{"formula": "RbTlTe", "sg": "No. 216", "xc": "r²SCAN+rVV10", "density [g/cm³]": 5.09, "energy above competing phases [meV/atom]": 85, "cohesive energy [eV/atom]": 2.57}
{"formula": "dimanganese trioxide (Mn2O3)", "sg": "No. 73", "xc": "r²SCAN+U", "magnetic moment [μB per atom]": 1.60}
{"formula": "MnTiO4", "sg": "No. 65", "xc": "r²SCAN+rVV10", "volume [Å³ per atom]": 9.8}
{"formula": "Nb2Ru", "sg": "No. 139", "xc": "r2SCAN meta-GGA", "shear modulus [GPa]": 63.8, "Young's modulus [GPa]": 175}
{"formula": "TiFe2P2", "sg": "No. 139", "xc": "r2SCAN meta-GGA", "volume [Å³ per atom]": 11.9}
{"formula": "BaAgO2", "sg": "No. 123", "xc": "r2SCAN meta-GGA", "energy to give off O2 [eV per molecule]": 1.36, "mass that the first step gives off as O2 [%]": 2.9}
{"formula": "RbFeW2O8", "sg": "No. 164", "xc": "r2SCAN meta-GGA", "largest atomic moment [μB]": 3.97, "magnetisation [T]": 0.00, "lead of parallel spins over the best other order [meV per magnetic atom]": -4}
{"formula": "InNbI8", "sg": "No. 63", "xc": "r²SCAN+rVV10", "volume [Å³ per atom]": 41.3}
{"formula": "CaAuAs", "sg": "No. 194", "xc": "r²SCAN+rVV10", "density [g/cm³]": 7.86, "energy above competing phases [meV/atom]": -115, "cohesive energy [eV/atom]": 4.01, "states at Fermi level [per eV per atom]": 0.03}
{"formula": "Cs2V2Br5F", "sg": "No. 38", "xc": "r²SCAN+U", "largest atomic moment [μB]": 2.17, "magnetisation [T]": 0.00, "lead of parallel spins over the best other order [meV per magnetic atom]": -71}
{"formula": "Cs2LiCoCl6", "sg": "No. 164", "xc": "r2SCAN meta-GGA", "density [g/cm³]": 3.40, "energy above competing phases [meV/atom]": -17, "cohesive energy [eV/atom]": 3.28}
{"formula": "LaRh3CuP", "sg": "No. 187", "xc": "r2SCAN meta-GGA", "formation energy [eV per atom]": -0.76}
{"formula": "Ho3Os4Ge13", "sg": "No. 223", "xc": "r2SCAN meta-GGA", "volume [Å³ per atom]": 18.3}
{"formula": "Na2Ga4O7", "sg": "No. 147", "xc": "r2SCAN meta-GGA", "density [g/cm³]": 4.84, "energy above competing phases [meV/atom]": 50, "cohesive energy [eV/atom]": 4.59}
{"formula": "TaOsB", "sg": "No. 62", "xc": "GGA-PBE", "density [g/cm³]": 16.73, "energy above competing phases [meV/atom]": 122, "cohesive energy [eV/atom]": 8.03, "states at Fermi level [per eV per atom]": 0.60}
{"formula": "CdMn3O4", "sg": "R-3m", "xc": "r²SCAN+U", "magnetic moment [μB per atom]": 0.00}
{"formula": "cubic perovskite CsHgF3", "xc": "r2SCAN meta-GGA", "formation energy [eV per atom]": -2.20}
{"formula": "K4RuO4", "sg": "No. 87", "xc": "r2SCAN meta-GGA", "density [g/cm³]": 3.28, "energy above competing phases [meV/atom]": -23, "cohesive energy [eV/atom]": 3.76}
{"formula": "NbRh3B", "sg": "No. 221", "xc": "r2SCAN meta-GGA", "largest atomic moment [μB]": 0.75, "magnetisation [T]": 0.17, "size of the spin polarisation at Fermi level [%]": 92, "lead of parallel spins over the best other order [meV per magnetic atom]": 0.0}
{"formula": "CoVO3", "sg": "No. 2", "xc": "r²SCAN+U", "lead of parallel spins with both orders on one structure [meV per magnetic atom]": -23.6, "change of the lead of parallel spins for each 1% more volume [meV per magnetic atom]": 1.14, "excess volume of parallel spins over the opposed order [%]": 0.39, "size of the moments with parallel spins over that in the opposed order": 1.03, "share of the antiparallel order's lead that 1% more volume takes away [%]": 4.8, "lead of the antiparallel order, with both orders on one structure [meV per magnetic atom]": 24}
{"formula": "ZnIrF7", "sg": "No. 2", "xc": "r2SCAN meta-GGA", "formation energy [eV per atom]": -1.93}
{"formula": "Na3CoFeO4", "sg": "No. 5", "xc": "r2SCAN meta-GGA", "magnetic moment [μB per atom]": 0.00}
{"formula": "Cs2LiAlF6", "sg": "P4/mmm", "xc": "r2SCAN meta-GGA", "magnetic moment [μB per atom]": 0.00}
{"formula": "CoWOF6", "sg": "No. 44", "xc": "GGA-PBE", "density [g/cm³]": 4.69, "energy above competing phases [meV/atom]": 71, "cohesive energy [eV/atom]": 4.86}